First-principles data

N5Sr2Zr3 in P63/mmc was studied in DFT (r2SCAN), where its density equals 6.10 g cm⁻³, its energy above the lowest-energy combination of other phases equals 68 meV per atom, its cohesive energy (E_coh) equals 6.04 eV per atom and its density of states at the Fermi level equals 0.20 per eV per atom.

Cs2Zn25Te26 in P-4m2 was studied in r²SCAN+rVV10, where its volume equals 28.9 Å³/atom.

Ba2In2O3Y in P4/nmm was studied in DFT (r2SCAN), where its compression modulus equals 57 GPa.

The (112) surface of Ga4SnSb2Te in I-42m was studied in DFT (r2SCAN) (remark: may be polar), where its surface formation energy equals 0.62 J m⁻².

The (011) face of LaO12Y7 in C2/c was studied in HSE06, as a correction to r²SCAN, where its electron affinity χ calculated with HSE06 equals 1.07 eV and its IP (HSE06, most stable facet) equals 6.67 eV.

BaRuO3 in Pn-3 was studied in DFT (r2SCAN), where its density equals 6.78 g cm⁻³, its energy above the lowest-energy combination of other phases equals 164 meV per atom, its cohesive energy (E_coh) equals 5.25 eV per atom and its density of states at the Fermi level equals 0.23 per eV per atom.

The (112) face of MoTaW2 in Pmma was studied in DFT (r2SCAN), where its surface formation energy equals 3.27 J m⁻².

BiO3Y in Pnma was studied in DFT (r2SCAN), where its area-averaged γ of the equilibrium crystal shape (ECS) equals 0.92 J m⁻², its Wulff area fraction of the main facet family equals 22 %, its equilibrium crystal shape (ECS) flatness equals 1.05, its elongation of the equilibrium crystal shape equals 1.02, its sphericity Ψ of the equilibrium particle shape equals 0.94 and its formation energy E_f of 5 nm NPs equals -2.435 eV per atom.

A neutral N vacancy in Sr3BSbN2 in Pm-3m was studied in r²SCAN+rVV10 (remark: unsure), where its net magnetic moment of the vacancy supercell relative to the pristine supercell equals 0.00 μB.

AgHg3 in Cmcm was studied in DFT (r2SCAN), where its heat of formation equals 0.08 eV per atom.

Within DFT (r2SCAN), Ni2PtTi in Cmcm is found to have a rigidity modulus of 94 GPa and a Young's modulus of elasticity of 248 GPa.

Within DFT (r2SCAN), CoNiSi2 in P21/m is found to have a rigidity modulus of 83 GPa and a Young's modulus of elasticity of 218 GPa.

NaAu3Hf2O6 in C2/m was studied in DFT (r2SCAN), where its density equals 10.09 g cm⁻³, its energy above the lowest-energy combination of other phases equals 81 meV per atom and its cohesive energy (E_coh) equals 5.55 eV per atom.

Within DFT (r2SCAN), FePd8 in Immm (remark: 69% if the elements aren't told apart) is found to have a Wulff area fraction of the main facet family of 41 %.

The (101) face of B2BaC2 in P4/mbm was studied in DFT (r2SCAN), where its surface formation energy equals 1.05 J m⁻².

Within DFT (r2SCAN), K5InMo4O16 in C2/c is found to have a density of 3.72 g cm⁻³, an energy above the lowest-energy combination of other phases of -12 meV per atom and a cohesive energy (E_coh) of 5.10 eV per atom.

Within r²SCAN+rVV10, AsGa3O6 in R3m is found to have a density of 5.32 g cm⁻³, an energy above the lowest-energy combination of other phases of 173 meV per atom and a cohesive energy (E_coh) of 4.69 eV per atom.

Within DFT (r2SCAN), the (331) face of Heusler InMgNi2 in Fm-3m (spin polarisation off) is found to have a surface formation energy of 1.40 J m⁻².

The (211) surface of perovskite-type YRh3B in Pm-3m was studied in DFT-PBEsol, where its workfunction equals 4.14 eV.

The (312) face of Mo7Nb in P4/mmm was studied in DFT (r2SCAN), where its workfunction equals 3.95 eV.

Within DFT (r2SCAN), O6Ra4Ru in I4/mmm is found to have a volume of 18.9 Å³/atom.

BaIn2SiSe2S4 in Fdd2 was studied in HSE06+D3, where its calculated bandgap energy equals 3.48 eV.

La4Ga6IF in R3m was studied in r²SCAN+rVV10, where its area-averaged γ of the equilibrium crystal shape (ECS) equals 0.64 J m⁻², its Wulff area fraction of the main facet family equals 58 %, its equilibrium crystal shape (ECS) flatness equals 3.11, its elongation of the equilibrium crystal shape equals 1, its sphericity Ψ of the equilibrium particle shape equals 0.75 and its formation energy E_f of 5 nm NPs equals -1.153 eV per atom.

NiCu2Au5 in P4/mmm was studied in DFT (r2SCAN), where its heat of formation equals 0.00 eV per atom.

CdCl2 in P-3m1 was studied in an optimally tuned hybrid (PBE-based), where its optimally tuned short-range exact-exchange fraction equals 40.1 % and its spread of the Wannier function used for tuning equals 1.76 Å².

Within DFT (r2SCAN), F2ORu in C2/c is found to have a density of 5.17 g cm⁻³, an energy above the lowest-energy combination of other phases of 5 meV per atom and a cohesive energy (E_coh) of 4.38 eV per atom.

CaLaLiO6W in Pc was studied in PBE0, where its volume equals 12.2 Å³/atom.

Ni4VW3O16 in P1 was studied in DFT (r2SCAN) (remark: the magnetic order is undecided), where its net spin moment equals 0.29 μ_B/atom.

As4BeGe2Zn in Pc was studied in hybrid DFT (HSE06), where its calculated smallest direct gap equals 1.29 eV and its calculated fundamental gap including spin–orbit effects equals 1.13 eV.

Within DFT (r2SCAN), Li2Ca13Ge18N32 in C2 is found to have a volume of 13.1 Å³/atom.

The (11-23) face of B6CP6Si in R3m was studied in r²SCAN+rVV10 (remark: may be polar), where its surface formation energy equals 2.51 J m⁻².

The (010) face of ordered W0.5Mo0.5O3 in P21 was studied in DFT (r2SCAN), where its surface formation energy equals 0.97 J m⁻².